Computed values

Compound	Symmetry	Method	Remark	ΔH$_{f}$ [eV per atom]
platinum digermanide (PtGe$_{2}$)	Pnnm, orthorhombic	LDA	doubtful: it includes the strain energy of another functional's geometry	-0.38